gaseous Si(CH2Ph)Cl3, name: (benzyl)trichlorosilane by ωB97M-V//ωB97X-D3(BJ) -> C 2p share of the orbital emptied by vertical ionization 92 %, root-mean-square radius of the orbital emptied by vertical ionization 2.1 Å
OH-terminated α-Al2O3(1-102) with 4.1 terminal OH nm⁻² and 4.1 bridging OH nm⁻², band of the O-H stretch of hydrogen-bonded OH bonded to three Al (5 modes per cell), lateral cell size 1.2 nm² by GGA-PBEsol (remark: not checked against measurements) -> infrared intensity (per cell, field normal to the surface) 920 km/mol
reaction Al(N(CH3)2)(Cp)* → Al(N(CH3)2)* + (Cp)* on Al-terminated θ-CuAl2(001) by rev-vdW-DF2 (remark: this method puts whole depositions too far uphill) -> reaction energy (each species adsorbed separately) 0.19 eV
an O vacancy in amorphous Ga2O3, Fermi level at the conduction band minimum, against ½O2 by r²SCAN (remark: a learned potential made the glass; not checked against measurements) -> standard deviation over sites of the formation energy (charge +2) 0.75 eV, standard deviation over sites of the formation energy (charge 0) 0.37 eV
bare Mo(110), reaction Hf(NMe2)4 → C8H23HfN4* + H* (by C-H scission; Hf(NMe2)4 = tetrakis(dimethylamido)hafnium), 1.12 nm² cell, gas at 10 Pa by transition-state theory on optB88-vdW//r2SCAN+rVV10 (remark: r2SCAN+rVV10 missed its lab check on sticking probabilities) -> Arrhenius activation energy of the reaction from the adsorbed state (250 °C) 0.36 eV, log10 of the rate constant of the reaction from the adsorbed state in s⁻¹ (250 °C) 9.7, log10 of the reverse rate constant in s⁻¹ (250 °C) 2.8, log10 of the reaction probability per collision (250 °C) 0.0
the reaction CoH(PF3)* → CoH* + PF3* on Co/Si-terminated CoSi(100) by harmonic transition-state theory on r2SCAN+rVV10//rev-vdW-DF2 (remark: the same calculation in rev-vdW-DF2 missed its lab check on barriers; the energy of spin polarization is rev-vdW-DF2's; no saddle, as the path falls straight to the products; the slab's lower magnetic state isn't used) -> log10 of the forward rate constant in s⁻¹ (200 °C) 11.7, log10 of the forward rate constant in s⁻¹ (300 °C) 11.8, log10 of the forward rate constant in s⁻¹ (400 °C) 11.8, log10 of the backward rate constant in s⁻¹ (300 °C, per site at unit coverages) 12.2
α-cristobalite SiO2(101) with a single-silanol density of 4.9 nm⁻², band of the Si-O stretch of OH bonded to Si (mixed with the motion of the slab's own bonds; bend of OH bonded to Si; one mode per cell) at the reacting site before the step O-HfCl3* + N2H4 → O-HfCl2(NHNH2)* + HCl (earlier: HfCl4 binds at O-H and loses Cl as HCl), lateral cell size 1.6 nm² by r2SCAN+rVV10 (remark: not checked against measurements) -> infrared intensity (per cell, field normal to the surface) 11 km/mol
Si, C–vacancy complex (C_Si–V_Si), charge +1, C3v symmetry, local vibrational mode: the only one, 2-fold degenerate by HSE06 at r2SCAN's lattice -> harmonic wavenumber (64-site cell, one k-point) 720 cm-1